Yb₂FeP₂ (Cmc2₁) by r²SCAN => magnetization M 0.00 Bohr magnetons per atom
PtIBr (Pc) by HSE06 => calculated smallest valence-to-conduction band separation at the same k-point 1.95 eV, calculated band gap with SOC 1.56 eV